DFT results

Calculations on the (100) surface of Ca2Au2Al (space group C2/c) (14.8 Å film) with r2SCAN meta-GGA yield an average nearest-neighbor distance of 2.769 angstrom, a separation of the film's two opposite outermost atomic planes of 13.07 angstrom and a shortest interatomic distance of 2.575 angstrom.
Calculations on SrCeI4 (1 0 0) (space group C2/c) (4.2 Å thick film) with DFT (PBEsol) yield an average nearest-neighbor distance of 3.104 angstrom, a separation of the film's two opposite outermost atomic planes of 3.659 angstrom and a shortest interatomic distance of 3.081 angstrom.
Calculations on NbSn2 (1 0 1) (space group I4/mcm) (8.6 Å thick film) with r2SCAN meta-GGA yield an average nearest-neighbor distance of 2.784 angstrom, a separation of the film's two opposite outermost atomic planes of 7.160 angstrom and a shortest interatomic distance of 2.684 angstrom.
Calculations on a sheet of InSb5Se4Te5 (space group Cm) (number of layers: 2) with r2SCAN+D3(BJ) yield an average nearest-neighbor distance of 2.871 angstrom, a geometric thickness (center to center of the outermost atoms) of 17.60 angstrom and an average interlayer spacing of 10.19 angstrom.
With HSE06 hybrid DFT, we obtain for Rb3AuI2 (1 0 0) (space group I4/mmm) (10.2 Å thick film) an average nearest-neighbor distance of 3.565 angstrom, a separation of the film's two opposite outermost atomic planes of 7.953 angstrom and a shortest interatomic distance of 3.490 angstrom.
Calculations on AuCd-type NbPt (1 0 0) (4.6 Å thick film) with r2SCAN meta-GGA yield an average nearest-neighbor distance of 2.673 angstrom, a separation of the film's two opposite outermost atomic planes of 2.683 angstrom and a shortest interatomic distance of 2.673 angstrom.
Calculations on Pt8Ge (1 0 0) (space group I4/mmm) (8.3 Å thick film) with r2SCAN meta-GGA yield an average nearest-neighbor distance of 2.616 angstrom, a separation of the film's two opposite outermost atomic planes of 7.475 angstrom and a shortest interatomic distance of 2.459 angstrom.
Calculations on NiAuSnBi (11-20) (space group P3m1) (6.3 Å thick film) with r2SCAN meta-GGA yield an average nearest-neighbor distance of 2.595 angstrom, a separation of the film's two opposite outermost atomic planes of 4.622 angstrom and a shortest interatomic distance of 2.506 angstrom.
With r2SCAN meta-GGA, we obtain for Ba3LaO4 (0 1 0) (space group C2/m) (3.8 Å thick film) an average nearest-neighbor distance of 2.334 angstrom, a separation of the film's two opposite outermost atomic planes of 2.825 angstrom and a shortest interatomic distance of 2.206 angstrom.
Calculations on BaAg2Zn2 (1 0 0) (space group I4/mmm) (4.7 Å thick film) with r2SCAN meta-GGA yield an average nearest-neighbor distance of 2.709 angstrom, a separation of the film's two opposite outermost atomic planes of 2.427 angstrom and a shortest interatomic distance of 2.513 angstrom.
Calculations on Au2AgZn4 (0001) (space group R-3m) (13.8 Å thick film) with r2SCAN meta-GGA yield an average nearest-neighbor distance of 2.592 angstrom, a separation of the film's two opposite outermost atomic planes of 11.97 angstrom and a shortest interatomic distance of 2.550 angstrom.
With r2SCAN meta-GGA, we obtain for InGa3N2Sb2 (11-20) (space group R3m) (7.6 Å thick film) an average nearest-neighbor distance of 2.201 angstrom, a separation of the film's two opposite outermost atomic planes of 7.285 angstrom and a shortest interatomic distance of 1.870 angstrom.
With HSE06 hybrid DFT, we obtain for the (100) surface of Ba2MgBi2 (space group Cmc21) (5.0 Å film) an average nearest-neighbor distance of 3.064 angstrom, a separation of the film's two opposite outermost atomic planes of 7.465 angstrom and a shortest interatomic distance of 2.863 angstrom.
Calculations on CuGeAsSe (11-20) (space group R3m) (3.9 Å thick film) with r2SCAN meta-GGA yield an average nearest-neighbor distance of 2.337 angstrom, a separation of the film's two opposite outermost atomic planes of 2.590 angstrom and a shortest interatomic distance of 2.332 angstrom.
Calculations on BaTiV2O8 (1 1 0) (space group C2/m) (4.7 Å thick film) with DFT (PBEsol) yield an average nearest-neighbor distance of 1.801 angstrom, a separation of the film's two opposite outermost atomic planes of 3.144 angstrom and a shortest interatomic distance of 1.643 angstrom.
Calculations on Ca4Ag2InGa (11-20) (space group R-3m) (7.8 Å thick film) with r2SCAN meta-GGA yield an average nearest-neighbor distance of 3.099 angstrom, a separation of the film's two opposite outermost atomic planes of 5.526 angstrom and a shortest interatomic distance of 2.961 angstrom.
Calculations on a sheet of Bi2O2BrI (space group P4mm) (number of layers: 2) with r2SCAN+D3(BJ) yield an average nearest-neighbor distance of 2.646 angstrom, a geometric thickness (center to center of the outermost atoms) of 14.73 angstrom and an average interlayer spacing of 8.815 angstrom.
Calculations on ZrPd2Zn2 (1 0 1) (space group P4/mbm) (10.6 Å thick film) with r2SCAN meta-GGA yield an average nearest-neighbor distance of 2.593 angstrom, a separation of the film's two opposite outermost atomic planes of 10.03 angstrom and a shortest interatomic distance of 2.491 angstrom.
Calculations on MoRuGe4 (0 1 0) (space group P21/m) (3.5 Å thick film) with r2SCAN meta-GGA yield an average nearest-neighbor distance of 2.492 angstrom, a separation of the film's two opposite outermost atomic planes of 2.054 angstrom and a shortest interatomic distance of 2.476 angstrom.
With DFT (PBEsol), we obtain for a (010) film of Ta2NbAsP2 (~15 Å thick ({10-10} of the parent hexagonal lattice), outermost Ta replaced by Mo) an average nearest-neighbor distance of 2.486 angstrom, a geometric thickness (center to center of the outermost atoms) of 13.26 angstrom and a nearest-neighbor distance between a substituted site and the rest of the film of 2.355 angstrom.
With r2SCAN meta-GGA, we obtain for Y4Al2O (1 0 0) (space group I4/mmm) (11.4 Å thick film) an average nearest-neighbor distance of 2.642 angstrom, a separation of the film's two opposite outermost atomic planes of 9.546 angstrom and a shortest interatomic distance of 2.263 angstrom.
With HSE06 hybrid DFT, we obtain for AgCd2AlS4 (1 0 0) (space group I-42m) (5.7 Å thick film) an average nearest-neighbor distance of 2.302 angstrom, a separation of the film's two opposite outermost atomic planes of 5.783 angstrom and a shortest interatomic distance of 2.187 angstrom.
With r2SCAN meta-GGA, we obtain for MgVCo2 (1 1 0) (space group P4/mmm) (8.1 Å thick film) (remark: doubtful) an average nearest-neighbor distance of 2.437 angstrom, a separation of the film's two opposite outermost atomic planes of 6.637 angstrom and a shortest interatomic distance of 2.317 angstrom.
With r2SCAN meta-GGA, we obtain for the (010) surface of BaPdIn (space group C2/m) (7.1 Å film) an average nearest-neighbor distance of 2.815 angstrom, a separation of the film's two opposite outermost atomic planes of 5.026 angstrom and a shortest interatomic distance of 2.642 angstrom.
With r2SCAN meta-GGA, we obtain for KNOF2 (1 0 0) (space group Pnma) (13.8 Å thick film) an average nearest-neighbor distance of 1.731 angstrom, a separation of the film's two opposite outermost atomic planes of 13.48 angstrom and a shortest interatomic distance of 1.129 angstrom.
Calculations on TaNbWMo (1 1 0) (space group P4mm) (4.5 Å thick film) with r2SCAN meta-GGA yield an average nearest-neighbor distance of 2.649 angstrom, a separation of the film's two opposite outermost atomic planes of 2.195 angstrom and a shortest interatomic distance of 2.640 angstrom.
Calculations on the (010) surface of CuGe2P3 (space group Cc) (17.0 Å film) with r2SCAN meta-GGA yield an average nearest-neighbor distance of 2.258 angstrom, a separation of the film's two opposite outermost atomic planes of 15.41 angstrom and a shortest interatomic distance of 2.201 angstrom.
With DFT (PBEsol), we obtain for a (110) film of Y2ZnIn (roughly 10 Å in thickness, outermost In sites occupied by Sn) an average nearest-neighbor distance of 3.064 angstrom, a geometric thickness (center to center of the outermost atoms) of 7.686 angstrom and a nearest-neighbor distance between a substituted site and the rest of the film of 3.168 angstrom.
With DFT (PBEsol), we obtain for lanthanum vanadite (1 0 0) (space group Pnma) (5.5 Å thick film) (remark: not the ground state) an average nearest-neighbor distance of 1.993 angstrom, a separation of the film's two opposite outermost atomic planes of 4.726 angstrom and a shortest interatomic distance of 1.868 angstrom.
With r2SCAN meta-GGA, we obtain for the (10-11) surface of V2WMo2 (space group R-3m) (10.8 Å film) an average nearest-neighbor distance of 2.560 angstrom, a separation of the film's two opposite outermost atomic planes of 9.793 angstrom and a shortest interatomic distance of 2.469 angstrom.
Calculations on SrPd2GaSi (1 0 0) (space group P4/nmm) (6.4 Å thick film) with r2SCAN meta-GGA yield an average nearest-neighbor distance of 2.592 angstrom, a separation of the film's two opposite outermost atomic planes of 4.470 angstrom and a shortest interatomic distance of 2.357 angstrom.
With HSE06 hybrid DFT, we obtain for FrCdP (1 0 0) (space group P4/nmm) (11.2 Å thick film) an average nearest-neighbor distance of 2.957 angstrom, a separation of the film's two opposite outermost atomic planes of 9.668 angstrom and a shortest interatomic distance of 2.522 angstrom.